GFN1-xTB (tight binding) run on trigonal Al1 Ga3 In4 N8 (P3m1, no. 156), (11-20) plane strained biaxially by -1% finished: average volume per atom = 15 Å³/atom
PBE run on tetragonal C1 Cd4 Cl4 (I4/mmm, no. 139) finished: conduction-band effective mass = 0.12 m₀
PBEsol run on NbSe2, sheet finished: near-Fermi-level density of states (DOS, window half-width ≈ 0.2 eV) = 0.684 states/eV per atom
PBEsol run on tetragonal Co3 Pd1 Pt2 (P4/mmm, no. 123) finished: magnetization M = 1.1 μB/atom
r2SCAN run on rhombohedral Pb1 S4 Zn3 (R3m, no. 160) finished: conduction-band effective mass = 0.72 m₀
r2SCAN run on hexagonal C1 Ca1 Na4 S1 (P-6m2, no. 187) (remark: doubtful: it includes the strain energy of another functional's geometry) finished: E_form = -0.1 eV atom⁻¹
vdW-DF-cx run on orthorhombic Ni3 Rb2 S4 (Fmmm, no. 69), [010] axis strained uniaxially by -1.5% (remark: doubtful) finished: conduction-band effective mass = 1.11 m₀
PBE run on rhombohedral Cr1 O12 W3 (R-3, no. 148) finished: D_calc = 6.389 g/cm3, average distance from each atom to its closest neighbor = 1.876 Å, lattice parameter a = 10.54 Å, unit-cell parameter c = 6.445 Å, mean distance between the chromium site and the 6 closest atoms = 1.844 Å